First-principles data

Q: What does DFT-r2SCAN give for Gd2HfO5 [C2/c] (at 300 K)?
A: The lattice thermal conductivity is 2.0 W/m-K, the isotope-pure lattice thermal conductivity (LTC) is 2.0 W/m-K, the κ_lat (grain size 100 nm) is 1.8 W/m-K, the thermal diffusivity due to phonons is 0.85 mm²/s, the C_V is 2.32 MJ/(m³ K) and the specific-heat-weighted anharmonic phonon linewidth in percent of frequency is 3.6.

Q: What does r2SCAN+rVV10 give for Cd5SeS4 [R3m]?
A: The averaged Cd self-IFC is 96 N/m, the averaged Se self-IFC is 130 N/m and the averaged S self-IFC is 126 N/m.

Q: What does PBEsol + SOC give for BaPdPtSb2 [I4/mmm, #139]?
A: The superconducting gap parameter Δ is 0.099 meV, the London penetration depth λ_L is 78 nm, the SC coherence length (ξ) is 670 nm, the phonon-enhanced Sommerfeld coefficient is 6.9 mJ/(K² mol of formula units), the spin-summed Fermi-level DOS is 0.39 per eV per atom and the ħΩ_p is 3.1 eV.

Task: estimate the DFT-r2SCAN result for HfOSe [P2_13, #198].
Answer: electron polaron coupling constant α 1.18, polaronic binding energy of a conduction electron 56 meV, electron polaron effective mass 1.0 m₀, hole Fröhlich coupling constant 1.17, hole polaron binding energy 56 meV and effective mass of the hole polaron 1.3 m₀